Computed values

Cr5B2Si [No. 140] | r²SCAN | electronic DOS in a window of about ±0.4 eV centered on the Fermi energy: 0.914 states/eV per atom
L10 MnPd [No. 123] | PBE | electronic DOS in a window of about ±0.4 eV centered on the Fermi energy: 0.478 states/eV per atom | largest local spin magnetic moment μ_spin: 3.799 μB [experiment: MnPd (CuAuI type, P4/mmm): ordered moment 4.4 μB (for Mn, 298 K, neutron diffraction)]
Ru7Si4 [No. 187] | WC | electronic DOS in a window of about ±0.4 eV centered on the Fermi energy: 0.984 states/eV per atom
HfWO4 [No. 7], (001)-plane biaxial strain: +1%, cell clamped out of plane | LDA | electronic DOS in a window of about ±0.4 eV centered on the Fermi energy: 0.335 states/eV per atom | strain energy Es: 3.834 meV/atom | half-trace of the in-plane stress tensor (compression negative): 5.609 GPa
CoPt4Pd3Si8 [No. 6], +3.6% [100] uniaxial strain | PBEsol | electronic DOS in a window of about ±0.4 eV centered on the Fermi energy: 0.263 states/eV per atom | strain energy Es: 10.03 meV/atom | uniaxial stress (tension positive): 6.079 GPa
NbTa3O8 [Immm] | LAK | electronic DOS in a window of about ±0.4 eV centered on the Fermi energy: 0.365 states/eV per atom
CaCdTe2Se8 [No. 82], external pressure of 4 GPa | PBEsol | electronic DOS in a window of about ±0.4 eV centered on the Fermi energy: 0.461 states/eV per atom
ordered ScTe0.5Se0.5 [No. 156] | r²SCAN | electronic DOS in a window of about ±0.4 eV centered on the Fermi energy: 0.543 states/eV per atom
ordered Si3.5Ge1.5C2 [No. 160] | PBE+D2 | electronic DOS in a window of about ±0.4 eV centered on the Fermi energy: 0.238 states/eV per atom
NbWMo2S8 [Imm2] | r2SCAN+D3(BJ) | electronic DOS in a window of about ±0.4 eV centered on the Fermi energy: 0.211 states/eV per atom
Hf5CuSn3 [No. 193], biaxially strained by +1% in the (0001) plane | PBEsol | electronic DOS in a window of about ±0.4 eV centered on the Fermi energy: 0.711 states/eV per atom | strain energy Es: 3.626 meV/atom | half-trace of the in-plane stress tensor (compression negative): 2.807 GPa
CuCr2O4 [Fd-3m] | PBE (remark: doubtful) | electronic DOS in a window of about ±0.4 eV centered on the Fermi energy: 0.505 states/eV per atom | spin polarization around the Fermi energy: 98.75 %
ordered Hf0.5Ti0.5TaSi4 [No. 6], biaxially strained by -1.2% in the (001) plane | revPBE | electronic DOS in a window of about ±0.4 eV centered on the Fermi energy: 0.401 states/eV per atom
cobalt monogermanide [No. 62] | PBE (remark: doubtful) | electronic DOS in a window of about ±0.4 eV centered on the Fermi energy: 0.696 states/eV per atom
MoNbTi2O8 [No. 12], external pressure of 2 GPa | PBEsol | electronic DOS in a window of about ±0.4 eV centered on the Fermi energy: 0.438 states/eV per atom | spin polarization around the Fermi energy: 19.94 % | largest local spin magnetic moment μ_spin: 0.647 μB
VSnSe4 [No. 10], -1.5% [010] uniaxial strain | PBE+rVV10L | electronic DOS in a window of about ±0.4 eV centered on the Fermi energy: 0.575 states/eV per atom | largest local spin magnetic moment μ_spin: 1.055 μB